| Crystal | Space group | Theory | Result |
|---|---|---|---|
| Lu3Y13O24 | P1 | r²SCAN | single-crystal elastic constant C44 69.8 GPa; single-crystal elastic constant C55 63.4 GPa; single-crystal elastic constant C66 63.7 GPa; single-crystal elastic constant C14 -0.1 GPa; single-crystal elastic constant C15 -0.2 GPa; single-crystal elastic constant C16 -0.5 GPa |
| Sc2AgGa3 | P3m1 | r²SCAN | real dielectric function ε_1(633 nm) 6.8; dielectric loss factor ε″ at 633 nm wavelength 25 |